Calculated properties

1. Si (silicon) [Fd-3m, No. 227], Si-site Cu impurity at the Frank partial bounding an extrinsic stacking fault, Burgers vector 1/3⟨111⟩, line along ⟨110⟩, fault plane (111), core structure: 5/7 ring, with every atom fourfold, one defect per 15.4 Å of line: r2SCAN meta-GGA (remark: not checked against measurements) Fermi level above the bulk VBM at which the defect in the bulk changes between charge states +1 and 0 0.09 eV, Fermi level above the bulk VBM at which the defect in the bulk changes between charge states 0 and -1 0.30 eV, Fermi level above the bulk VBM at which the defect in the bulk changes between charge states -1 and -2 0.74 eV